compound & system & method & remark & polymorph energy of the bulk from which the slab was cut, measured from the monoclinic (P21/c) bulk [meV per cation] \\
\hline
isolated slab with 5 metal-atom layers built from bulk Fm-3m ZrO$_2$ in the (111) orientation & in-plane lattice relaxed, with areas as cut, bare, held to its symmetry & one-shot HSE06 on r2SCAN+rVV10 orbitals and geometries & not checked against measurements & 174.4 \\